Simulation summary

At the hybrid DFT (HSE06) level, ordered Cs₀.₅Rb₀.₅H₂PO₄ (Pm) (remark: doubtful: it includes the strain energy of another functional's geometry) shows an energy of mixing from RbH2PO4 and CsH2PO4 in the P21/m structure of 1.966 meV/atom.